DFT results

Within DFT (PBE), monoclinic Fe2MnCoB4 in Pm, #6 (superlattice with 1/1 periodicity) is found to have an average distance from Co to its 7 nearest neighbors of 2.130 angstrom and an average distance from Mn to its 7 nearest neighbors of 2.148 angstrom.